First-principles data

Calculations on a single Cl-for-O substitution in an amorphous InGaZnO4 model obtained by cooling at 270 K ps⁻¹ (averaged over sites) with DD-PBE0 (remark: a learned potential made the glass; not checked against measurements; some of its traps are shallow in r2SCAN, and may ionise in a larger cell) yield a (+/−) defect level below the bottom of the conduction band of 0.00 eV. Calculations on interstitial O in amorphous In-Zn oxide (In:Zn = 2:1) (at a site where it rests at charge 0 as a peroxide ion, with O bonded to In at 2.21 Å, In at 2.27 Å, In at 2.27 Å, and O bonded to In at 2.09 Å, In at 2.36 Å, In at 2.64 Å) with HSE06 (relaxed in HSE06) (remark: a learned potential made the glass; not checked against measurements, and a related check on crystals missed; one site in one model) yield a (0/−) defect level below the bottom of the conduction band of 0.40 eV, a (−/2−) defect level below the bottom of the conduction band of 1.15 eV, a (0/2−) defect level above the top of the valence band of 1.27 eV, a (0/−) defect level above the top of the valence band of 1.65 eV and a (−/2−) defect level above the top of the valence band of 0.90 eV. With HSE06 (relaxed in HSE06), we obtain for oxygen vacancy in 1:3:6 amorphous In-Ga-Zn oxide (In:Ga:Zn cation ratio) (154-atom cell, configuration 2) (remark: a learned potential made the glass; not checked against measurements; the RPA puts such levels lower in energy; corrected for the glass's own relaxation) a thermodynamic (+2/0) level measured downwards from the conduction band minimum, with the site optimized separately for each charge state of -0.16 eV. With DFT-HSE06, we obtain for self-trapped holes (peroxide, charge state +2) in amorphous In-Zn-O (In:Zn = 5:1) (within a few Å of a VBM O site, initial bond lengths: O–Zn 1.90 Å, O–In 2.09 and 2.22 Å) (remark: a learned potential made the glass; not checked against measurements, and a related check on crystals missed; one site in one model) a (2+/0) defect level below the bottom of the conduction band of 0.90 eV and a (2+/0) defect level above the top of the valence band of 1.13 eV. With rev-vdW-DF2, we obtain for Mo_B in free-standing monolayer h-BN (remark: the conduction band edge is a weakly bound state; such values missed their lab check) a (+/0) defect level below the bottom of the conduction band of 3.94 eV. With HSE06 (relaxed in HSE06), we obtain for interstitial H in amorphous In-Ga-Zn oxide (In:Ga:Zn = 2:3:1) (174-atom sample no. 3) (remark: a learned potential made the glass; not checked against measurements; the RPA puts such levels lower in energy) a depth of the (+1/-1) level below the conduction band edge with each charge state at its most stable site and only the hydride counted at -1 of -0.62 eV and a thermodynamic (+1/-1) level measured downwards from the conduction band minimum, with the site optimized separately for each charge state of -0.29 eV. With HISS, we obtain for vacant O site in amorphous Ga2O3 (180-atom cell, configuration 3) (remark: a learned potential made the glass; not checked against measurements) a thermodynamic (+2/0) level measured downwards from the conduction band minimum, with the site optimized separately for each charge state of 0.54 eV. Calculations on O_i in a-Ga-Zn-O (Ga:Zn = 1:5) (peroxo species when q = 0, r(O–Zn) = 1.93, 2.08 Å and, for the partner atom, r(O′–Zn) = 1.94, 1.98 Å) with DFT-HSE06 (remark: a learned potential made the glass; not checked against measurements, and a related check on crystals missed; a single hole may be bound too weakly; one site in one model; includes a lasting rearrangement of the glass; a lower form of another sort isn't counted) yield a (−/2−) defect level below the bottom of the conduction band of 1.89 eV and a (−/2−) defect level above the top of the valence band of 0.62 eV.